Within HSE06, an Au–Al defect pair (Au_Si–Al_Si) in Si (charge 0, spin 1, about C3v symmetry, nucleus: Au with 3 Si at 2.42 Å and 1 Al at 2.56 Å, part of the defect and with the most spin) (remark: transition-metal guests' couplings missed their lab check; the ground state is unsure; the orbital term is left out, and may be large) is found to have an isotropic ¹⁹⁷Au hyperfine coupling a of -46.4 MHz and an axial ¹⁹⁷Au hyperfine coupling b (A∥ = a + 2b) of -10.4 MHz. Within PBEsol on HSE06 geometries, Au at a substitutional site in Ge (at the measured lattice, charge 0, spin 1/2, about Cs symmetry, nucleus: Au with 4 Ge at 2.42 to 2.48 Å, part of the defect, 2.48 Å from the atom with the most spin) (remark: transition-metal guests' couplings missed their lab check; sensitive to the k-mesh; rough, as it's sensitive to the k-mesh; the orbital term is left out, and may be large) is found to have an isotropic ¹⁹⁷Au hyperfine coupling a of -8.62 MHz and an axial ¹⁹⁷Au hyperfine coupling b (A∥ = a + 2b) of 9.62 MHz. An Au substitutional on Sn in rutile SnO2 (charge -1, spin 1, about D2h symmetry, nucleus: Au with 6 O at 2.13 to 2.16 Å, part of the defect and with the most spin) was studied in DD-PBE0 on HSE06 geometries (remark: transition-metal guests' couplings missed their lab check; the ground state is unsure; the orbital term is left out, and may be large), where its isotropic ¹⁹⁷Au hyperfine coupling a equals -142 MHz and its axial ¹⁹⁷Au hyperfine coupling b (A∥ = a + 2b) equals -2.23 MHz.